Task: estimate the DFT-PBEsol result for the band of the Hf-O stretch of OH bonded to Hf (one mode per cell) at the reacting site before the step O-HfCl2(OH)* + H2O → O-HfCl(OH)2* + HCl (earlier: HfCl4 binds at O-H and loses Cl as HCl, then H2O replaces the grafted group's Cl with OH, releasing HCl) on SiO₂(101) (α-cristobalite, 4.9 single silanols/nm²) (cell area 1.6 nm²) (remark: not checked against measurements; less sure, as it couples to atoms that were held).
Answer: IR band intensity per simulation cell (electric field along the surface normal) 0.0 km/mol